[r²SCAN] BaMg10Al2 (Fmmm): absorption of a small sphere in water (400 to 700 nm) = 9.6 μm²/μm³, absorption of a small sphere in water (700 to 1350 nm) = 2.4 μm²/μm³
[r²SCAN] Ti2NiPdCu2In2 (P-4m2): absorption of a small sphere in water (400 to 700 nm) = 11 μm²/μm³, absorption of a small sphere in water (700 to 1350 nm) = 6.1 μm²/μm³
[r²SCAN] CrCoPt2 (P4/mmm): absorption of a small sphere in water (400 to 700 nm) = 9.8 μm²/μm³, absorption of a small sphere in water (700 to 1350 nm) = 3.0 μm²/μm³
[r²SCAN] TiTa2Rh5 (Pbam): absorption of a small sphere in water (400 to 700 nm) = 7.5 μm²/μm³, absorption of a small sphere in water (700 to 1350 nm) = 3.5 μm²/μm³
[r²SCAN] Nb3Ni2 (I4/mmm): absorption of a small sphere in water (400 to 700 nm) = 9.7 μm²/μm³, absorption of a small sphere in water (700 to 1350 nm) = 4.2 μm²/μm³
[r²SCAN] Ti2PtGa (P4/mmm): absorption of a small sphere in water (400 to 700 nm) = 17 μm²/μm³, absorption of a small sphere in water (700 to 1350 nm) = 5.5 μm²/μm³
[r²SCAN] Cu12ZnGe3 (P4/mmm): absorption of a small sphere in water (400 to 700 nm) = 26 μm²/μm³, absorption of a small sphere in water (700 to 1350 nm) = 1.5 μm²/μm³
[r²SCAN] MgScNb2N4 (P2/m): absorption of a small sphere in water (400 to 700 nm) = 29 μm²/μm³, absorption of a small sphere in water (700 to 1350 nm) = 6.0 μm²/μm³
[r2SCAN+rVV10] rock salt NpTe: absorption of a small sphere in water (400 to 700 nm) = 25 μm²/μm³, absorption of a small sphere in water (700 to 1350 nm) = 8.6 μm²/μm³
[r²SCAN] ZrRhAl (P-62m): absorption of a small sphere in water (400 to 700 nm) = 12 μm²/μm³, absorption of a small sphere in water (700 to 1350 nm) = 5.0 μm²/μm³
[r²SCAN] MgPd3Au12 (P4/mmm): absorption of a small sphere in water (400 to 700 nm) = 24 μm²/μm³, absorption of a small sphere in water (700 to 1350 nm) = 4.1 μm²/μm³
[r²SCAN] CaLaMgSn (F-43m): absorption of a small sphere in water (400 to 700 nm) = 15 μm²/μm³, absorption of a small sphere in water (700 to 1350 nm) = 5.8 μm²/μm³